Simulation summary

Zr₄Sr₃BaO₁₂ (space group Im3̄m, No. 229) by DFT (PBE) (remark: doubtful: the cell and its end members may not have kept one structure) → energy of mixing from BaZrO3 and SrZrO3 in the Pm-3m structure 0.916 meV/atom